1. In-Ga-Zn oxide (amorphous, 1:2:1 metal atomic ratio), In atom (bonded to 6 O at 2.08 to 2.48 Å), defect-free, quenched sample 6: HSE06 on r²SCAN geometries (remark: such values missed their lab check, which had only other elements; a learned potential made the glass) ¹¹⁵In quadrupolar coupling constant C_Q -260 MHz
2. V_O defect in amorphous In-Zn oxide, In/Zn = 1/3, 153-atom sample no. 1, Fermi level at the conduction band minimum, against ½O2: HSE06 (relaxed in HSE06) (remark: a learned potential made the glass; not checked against measurements) E_f at the most stable site (q = +2) 1.59 eV
3. aluminum nitride, Li_Al-O_N associate, charge 0, spin 1/2, about Cs symmetry, nucleus: N with 3 Al at 1.82 to 1.85 Å and 1 Li at 1.92 Å, 3.31 Å from the atom with the most spin, mean of 2 alike: r²SCAN on HSE06 geometries (remark: in a test radical the isotropic part was over 25% off the all-electron value) ¹⁴N Fermi contact hyperfine constant 5.64 MHz, dipolar hyperfine coupling T of ¹⁴N (A∥ = A_iso + 2T) 3.33 MHz
4. gallium nitride, F_N-Sc_Ga associate, charge +2, atom: N with 3 Ga at 1.94 to 1.96 Å and 1 Sc at 2.05 Å, 2.0 Å from the defect: r²SCAN ΔSCF (remark: such values missed their lab check) N 1s core-level shift (CLS) referenced to the ideal bulk crystal 0.44 eV, initial-state term of ΔEB(N 1s) (defective minus perfect crystal) 0.43 eV, screening contribution to the N 1s binding-energy shift with respect to the pristine crystal 0.01 eV
5. clean Rh(111) surface, band of the bend of CH bonded to two C and Co (the 5th highest in wavenumber of 6 such; 2 modes per cell) at the reacting site after the step CoCp(CO)2 → Co(C5H5)(CO)* + CO*, 1.0 nm² cell: rev-vdW-DF2 (remark: not checked against measurements; the product may have lower forms) infrared intensity per cell for polarization perpendicular to the surface 0.7 km/mol
6. Ir(111) surface with a 1/4 ML (2×2) oxygen overlayer in fcc hollow sites, surface Ir atom (bonded to H and 9 Ir; 1.2 Å below the adsorbate-free surface's top heavy atom) beside reacted AlH3(NMe3) (split into C3H11AlN (on Ir and O) and H (on Ir)), coverage 0.98 per nm²: RPBE ΔSCF on r²SCAN+rVV10 geometries (remark: its lab check passed, but had no case like this; other products may be lower) Ir 4f7/2 binding energy (referenced to the Fermi level, calibrated to one measured line) 60.44 eV, Ir 4f7/2 core-level shift with respect to the substrate line -0.36 eV
7. adsorbed O2 on Ru(0001) with preadsorbed CH3 at 5.9 per nm², 1.02 nm² cell: rev-vdW-DF2 (remark: this method missed its lab check on clean surfaces; an adsorbed state may be short-lived) adsorbate binding energy (negative = attractive) -2.33 eV
8. one B atom on free-standing monolayer h-BN with a six-atom hole (one ring) whose 6 rim atoms each carry one H: r²SCAN+rVV10 (remark: not checked against measurements) further energy gain over its best ordinary site (at a site where it displaces an atom of the sheet, at coarser settings) 3.17 eV
9. the reaction MoHCp(CO)3* → MoHCp(CO)2* + CO* on Mo(110) precovered with 11.4 H per nm², 1.75 nm² cell: harmonic transition-state theory on rev-vdW-DF2 (remark: this method missed its lab check on clean surfaces' barriers; the saddle has no imaginary mode on a rigid slab; DFT didn't follow the whole path; the saddle is mainly another motion than the bond's breaking; may be too fast, as any rise to the separated fragments isn't counted) log10 of the unblocked reaction probability per gas-surface encounter at 300 °C (no blocking by the layer) 0.0
10. alpha-alumina [R-3c], Si_Al-Y_Al associate, in its lowest form at each charge: DFT-HSE06 (remark: not checked against measurements) lowest eigenvalue of the elastic dipole tensor in charge state -1, with the Fermi level at the VBM (positive for lattice expansion) 29.2 eV, middle principal elastic dipole moment at charge -1, Fermi level at VBM (sign convention: positive expands the crystal) 42.9 eV, largest principal value of the elastic dipole tensor in charge state -1 with the Fermi level at the VBM (positive for lattice expansion) 42.9 eV
11. reaction Sc(Me-amd)Cp2* → ScCp2* + Me-amd* on Al/Sc-terminated Al3Sc(111) precovered with 6.9 H per nm², 2.03 nm² cell, Me-amd: N,N'-dimethylacetamidinate: RPBE//rev-vdW-DF2 (remark: the search may have missed a lower arrangement of the layer; any barrier to entering the layer is left out; only an estimate, as no saddle converged; further bonds break past the saddle) transition-state energy referenced to the vapor-phase reactant 2.25 eV
12. clean (-111) face of HfO2 in the monoclinic phase, O atom (bonded to C; one of 3 alike) of intact adsorbed dicobalt hexacarbonyl tert-butylacetylene, coverage 0.76 per nm²: PBEsol ΔSCF on r²SCAN+rVV10 geometries (remark: its lab check passed, but had no case like this; at best metastable, as a reacted form is lower; less sure, as electrons probably drifted into a level that the hole pulls down) O 1s BE (vs. E_vac of the adsorbate-free surface, one-point calibration to experiment) 538.19 eV, O 1s core-level shift with respect to the substrate line 2.54 eV
13. O interstitial near the amorphous La2O3/amorphous SiO2 interface, 2.7 Å into the amorphous La2O3 from interface 1, bonded to 2 La + 1 O at charge 0, bonded to 3 La + 1 Si at charge -2, Fermi level at the VBM of amorphous La2O3, against O2 molecules: HISS (remark: one site in one model; includes a wider rearrangement of the stack; the defect moves or rebonds away from this site; not converged with the cell's size; not checked against measurements) E_f (q = -2) 3.96 eV
14. Si [Fd-3m], B on Si's site at the Frank partial of vacancy type, Burgers vector 1/3⟨111⟩, line along ⟨110⟩, fault plane (111), core structure: 5/7 ring, with every atom fourfold, one defect per 15.4 Å of line: HSE06 on r²SCAN geometries (remark: not checked against measurements) most stable charge state at the dislocation core with the Fermi level at mid-gap -1 e, stable q (bulk site, EF − EV = Eg/2) -1 e
15. a single Pd adatom on θ-TaN(0001), with a full layer of NH in the places of the next N: r²SCAN+rVV10 (remark: this method missed its lab check on barriers; the program warned about an electronic state; the slab's magnetism may be an artefact; an idealized termination) hopping barrier along the easiest diffusion direction 0.162 eV
16. glassy In2O3, O atom (bonded to 4 In at 2.08 to 2.24 Å), defect-free, quenched sample 7: HSE06 on r²SCAN geometries (remark: such values missed their lab check; a learned potential made the glass) ¹⁷O C_Q 2.65 MHz
17. SiH3CH3 adsorbed on Si-terminated CoSi2(111) precovered with 2.7 Me-amd per nm², 1.49 nm² cell, Me-amd: N,N'-dimethylacetamidinate: RPBE//rev-vdW-DF2 (remark: the same calculation in rev-vdW-DF2 missed its lab check on clean surfaces; the layer rearranges into a lower form than its reference; the layer has a lower arrangement that the search missed) adsorbate binding energy (negative = attractive) 0.22 eV
18. ZrSiO4 [I41/amd], interstitial Mn, in the growth that favours it most, with chemical potentials relative to the elements of -0.03 eV for Mn: r²SCAN with HSE06 band edges (remark: a lower state may be missing; an unsure finite-size correction; not checked against measurements) formation energy (charge +4, Fermi level at VBM) -7.65 eV, formation energy (charge +3, Fermi level at VBM) -6.54 eV
19. single Si adatom supported on a WS2 monolayer sheet: HSE06+D3(BJ)//r²SCAN+rVV10 (remark: not checked against measurements) Ead, free-atom reference (negative for exothermic adsorption) -1.467 eV
20. H-covered GaN(0001), with one Sc atom in the nearest like top site that isn't bonded to the site, reaction H* + H* → H2(g) (recombinative desorption) at two neighbouring top atoms (Ga-H and Ga-H), H on three top atoms in four, 1.05 nm² cell: r²SCAN+rVV10 (remark: not checked against measurements; the initial surface has a lower form) E_rxn to fully separated products 1.32 eV, pre-desorption reaction energy (to adsorbed products) 2.12 eV
21. β-gallium oxide [C2/m], Al_Ga-Zn_Ga associate, charge 0, spin 1/2, on the Ga site with 4 O at a mean 1.84 Å and the Ga site with 6 O at a mean 2.00 Å, about C1 symmetry, nucleus: O with 3 Ga at 1.86 to 2.00 Å, 2.45 Å from the atom with the most spin: DFT-HSE06 principal component of A(¹⁷O) with the smallest absolute value -8.95 MHz, oxygen-17 hyperfine interaction tensor eigenvalue with the middle absolute value -9.02 MHz, oxygen-17 hyperfine interaction tensor eigenvalue farthest from zero -107 MHz, core contribution to the ¹⁷O Fermi contact term 28.0 MHz
22. the reaction MoCl4* + SiI3* → MoCl3* + SiClI3* on Si-terminated hexagonal MoSi2(10-11): optB88-vdW//rev-vdW-DF2 (remark: the same calculation in rev-vdW-DF2 missed its lab check; the surface itself rearranges; an adsorbate has partly split; a lower path, on which other bonds change too, may exist) Ea relative to separately adsorbed reactants 1.44 eV
23. gas-phase dissociative ionization e⁻ + TeH(NEt2) → TeH + NEt2⁺ (rearranged) + 2 e⁻: PBE0-D3(BJ)//ωB97X-D3(BJ) (remark: not checked against measurements) thermodynamic threshold energy at 0 K 6.73 eV
24. BN [F-43m], Nb on B's site: DFT-r2SCAN Nb–N nearest-neighbour bond length for charge +2 1.84 Å, off-center distance of the Nb dopant, charge state +2 0.04 Å, Nb–N nearest-neighbour bond length for charge 0 1.90 Å, off-center distance of the Nb dopant, charge state 0 0.02 Å